Within r2SCAN with HSE06 band edges, the point defect H_i in alpha-Si3N4 in P31c (remark: a lower state may be missing) is found to have a highest stable charge of 1 e and a lowest stable charge of -1 e.